Calculated properties

Within rev-vdW-DF2, atomic C adsorbed on Si-terminated IrSi(011) (axes b < a < c) (remark: this method missed its lab check) is found to have a formation energy (against CH4(g) and H2(g)) of 2.89 eV.
SiHCl2 adsorbed on Si-terminated C54-TiSi2(111) precovered with 10.3 Cl per nm² (1.36 nm² cell) was studied in r2SCAN+rVV10//rev-vdW-DF2 (remark: the same calculation in rev-vdW-DF2 missed its lab check on clean surfaces; the surface itself rearranges; the layer rearranges into a higher form than its reference, and a lower one may exist; an adsorbed state may be short-lived; the layer has a lower arrangement that the search missed; may include a further rebuilding of the surface), where its formation energy (against HCl(g), SiH4(g) and H2(g)) equals -1.82 eV and its change in adsorption energy from the clean surface (positive if weaker) equals 0.48 eV.
Within rev-vdW-DF2, atomic Si on Si-precovered Rh(111) (10.2 Si/nm²) (slab cell with a surface area of 1.57 nm²) (remark: this method missed its lab check on clean surfaces; the surface itself rearranges; an adsorbed state may be short-lived) is found to have a formation energy (against SiH4(g) and H2(g)) of -0.71 eV.
Within HISS, interstitial O in amorphous Ga-Zn oxide (Ga:Zn = 2:1) (at a site where it rests at charge 0 as a peroxide ion, with O bonded to Ga at 1.89 Å, Zn at 2.22 Å, and O bonded to Ga at 1.86 Å, Zn at 2.05 Å, Fermi level at the conduction band minimum, against ½O2) (remark: a learned potential made the glass; not checked against measurements, and a related check on crystals missed; one site in one model) is found to have a formation energy (charge 0) of 1.01 eV and a formation energy (charge -2) of -3.01 eV.
a-InGaZnO<sub>4</sub> (cooled at 3 K/ps) with interstitial O (at a site where it rests at charge 0 as a peroxide ion, with O bonded to Ga at 1.98 Å, In at 2.39 Å, In at 2.48 Å, and O bonded to Zn at 2.09 Å, Zn at 2.12 Å, Ga at 2.13 Å, Fermi level at the conduction band minimum, against ½O2) was studied in hybrid DFT (HSE06) (remark: a learned potential made the glass; not checked against measurements, and a related check on crystals missed; one site in one model), where its formation energy (charge 0) equals 0.88 eV.
Within hybrid DFT (HSE06), an H2O impurity (one molecule, intact or as two OH) in amorphous 2:1:1 In-Ga-Zn oxide (at a site beside a void where it rests at charge 0 as two hydroxyls, with O bonded to Ga at 1.86 Å, Zn at 1.95 Å, and O bonded to Ga at 2.03 Å, Zn at 2.05 Å, In at 2.21 Å, Fermi level at the conduction band minimum, against water vapour) (remark: a learned potential made the glass; not checked against measurements, and a related check on crystals missed; without dispersion; one site in one model) is found to have a formation energy (charge 0) of -0.56 eV.
CH<sub>3</sub>CC adsorbed on IrAl(110) exposing both Al and Ir atoms was studied in RPBE//rev-vdW-DF2 (remark: the same calculation in rev-vdW-DF2 missed its lab check), where its formation energy (against CH4(g) and H2(g)) equals 4.20 eV.
Within rev-vdW-DF2, Mo(C<sub>2</sub>H<sub>5</sub>)Cl<sub>3</sub> adsorbed on the Mo (110) facet (remark: this method missed its lab check; a bond is so stretched that an adsorbate may be little more than its pieces) is found to have a formation energy (against Mo(s), CH4(g), HCl(g) and H2(g)) of -3.66 eV.
Within HSE06 (relaxed in HSE06), F interstitial in amorphous In-Ga-Zn-O (In:Ga:Zn = 4:1:1) (site of a twofold-coordinated fluoride anion at charge -1, F–Zn and F–Ga distances of 2.00 and 2.04 Å respectively, Fermi energy at the conduction band edge, with respect to ½F<sub>2</sub>) (remark: a learned potential made the glass; not checked against measurements; one site in one model) is found to have a formation energy (charge -1) of -2.80 eV.
NH adsorbed on Si-terminated hexagonal MoSi2(10-11) was studied in optB88-vdW//rev-vdW-DF2 (remark: the same calculation in rev-vdW-DF2 missed its lab check), where its formation energy (against NH3(g) and H2(g)) equals -0.73 eV.
Co(CO)<sub>3</sub> adsorbed on CoSi(100) exposing both Co and Si atoms was studied in r2SCAN+rVV10//rev-vdW-DF2 (remark: the same calculation in rev-vdW-DF2 missed its lab check; some starts fell apart, so it may be short-lived; the slab's lower magnetic state isn't used), where its formation energy (against Co(s), CH4(g), H2O(g) and H2(g)) equals 4.36 eV.
Hf(CH3)Cp adsorbed on Si-terminated HfSi(210) (axes b < c < a) was studied in RPBE//rev-vdW-DF2 (remark: the same calculation in rev-vdW-DF2 missed its lab check), where its formation energy (against Hf(s), CH4(g) and H2(g)) equals 5.69 eV.
Within hybrid DFT (HSE06), interstitial H in amorphous In-Ga-Zn oxide (In:Ga:Zn = 2:2:1) (mean over 3 sites with 1 Ga + 1 Zn around the hydroxyl's O, Fermi level at the conduction band minimum, against ½H2) (remark: a learned potential made the glass; not checked against measurements) is found to have a formation energy (charge +1) of -0.85 eV.
Within RPBE//rev-vdW-DF2, SiCl<sub>2</sub>OH on the Ru/Si-terminated CsCl-type RuSi(110) surface (remark: the same calculation in rev-vdW-DF2 missed its lab check) is found to have a formation energy (against H2O(g), SiH4(g), HCl(g) and H2(g)) of -2.69 eV.
Within HISS, O interstitial in amorphous In-Ga-Zn-O (In:Ga:Zn = 1:4:1) (site with a peroxide local minimum at q = 0, O–cation distances 2.19 Å (In) and 2.19 Å (In) at one end, 1.87 Å (Ga) and 2.27 Å (In) at the other, E<sub>F</sub> = E<sub>VBM</sub> + E<sub>g</sub>, w.r.t. ½O<sub>2</sub>) (remark: a learned potential made the glass; not checked against measurements, and a related check on crystals missed; one site in one model) is found to have a formation energy (charge 0) of 0.27 eV.
Ru(CH<sub>3</sub>)F<sub>4</sub> adsorbed on the Ru (0001) facet was studied in rev-vdW-DF2 (remark: this method missed its lab check; some starts fell apart, so it may be short-lived), where its formation energy (against Ru(s), CH4(g), HF(g) and H2(g)) equals 0.39 eV.
Within rev-vdW-DF2, Ta(CH<sub>3</sub>)<sub>3</sub> surface species on a TaSi<sub>2</sub>(10-12) slab with silicon termination (remark: this method missed its lab check; the surface itself rearranges) is found to have a formation energy (against Ta(s), CH4(g) and H2(g)) of 1.55 eV.
Within optB88-vdW//rev-vdW-DF2, MoO<sub>2</sub>(NH<sub>2</sub>)Cl adsorbed on the Mo/N-terminated (001) surface of β-Mo<sub>2</sub>N (remark: the same calculation in rev-vdW-DF2 missed its lab check) is found to have a formation energy (against Mo(s), HCl(g), NH3(g), H2O(g) and H2(g)) of -5.83 eV.
SiHOH adsorbed on the W (110) facet was studied in optB88-vdW//rev-vdW-DF2 (remark: the same calculation in rev-vdW-DF2 missed its lab check), where its formation energy (against H2O(g), SiH4(g) and H2(g)) equals -2.64 eV.
Within rev-vdW-DF2, C2H5 adsorbed on Al-terminated γ-TiAl(110) (remark: this method missed its lab check) is found to have a formation energy (against CH4(g) and H2(g)) of 1.26 eV.
Within optB88-vdW//rev-vdW-DF2, SiH2Cl adsorbed on Si-terminated NiSi2(111) (remark: the same calculation in rev-vdW-DF2 missed its lab check) is found to have a formation energy (against SiH4(g), HCl(g) and H2(g)) of -1.58 eV.
Within RPBE//rev-vdW-DF2, Ti(CH3CH(CH3)O)3 adsorbed on N/Ti-terminated TiN(100) (remark: the same calculation in rev-vdW-DF2 missed its lab check) is found to have a formation energy (against Ti(s), CH4(g), H2O(g) and H2(g)) of 4.65 eV.
Within RPBE//rev-vdW-DF2, cyclo[CH<sub>2</sub>CH<sub>2</sub>CH<sub>2</sub>CH<sub>2</sub>CH<sub>2</sub>CH]* on Ir(211) (remark: the same calculation in rev-vdW-DF2 missed its lab check) is found to have a formation energy (against CH4(g) and H2(g)) of 5.08 eV.
Within hybrid DFT (HSE06), one Cl atom replacing one O atom in amorphous In-Ga oxide (In:Ga atomic ratio 1:5) (O site, pre-defect bonds 1.85/1.86 Å to Ga and 2.18 Å to In, E<sub>F</sub> = E<sub>C</sub>, vs. ½Cl<sub>2</sub> and ½O<sub>2</sub>) (remark: a learned potential made the glass; not checked against measurements; one site in one model; includes a lasting rearrangement of the glass) is found to have a formation energy (charge -1) of 3.48 eV.